DFT results

Crystal & Symmetry & Case & Functional & κ$_{L}$ along a [W/(m·K)] & κ$_{L}$ along b [W/(m·K)] & c-axis lattice thermal conductivity [W/(m·K)] \\
\hline
orthorhombic CN & No. 58 & T/K = 600 & DFT (r2SCAN) & 120 & 99 & 270 \\
tetragonal In$_{2}$SiTe & No. 122 & T/K = 600 & r2SCAN+rVV10 & 2.7 & 2.7 & 2.3 \\